1. InGaZnO4 in the amorphous state, Ga atom (bonded to 6 O; 2.68 Å from the defect) at interstitial H (charge +1; as a hydroxyl; nearest metals Zn at 2.2 Å, In at 2.6 Å, Ga at 2.7 Å, In at 2.8 Å and Ga at 2.9 Å): DFT (r2SCAN) (remark: such values missed their lab check; a learned potential made the glass) quadrupole interaction constant C_Q of the ⁷¹Ga nucleus 18.1 MHz, electric field gradient asymmetry parameter 0.41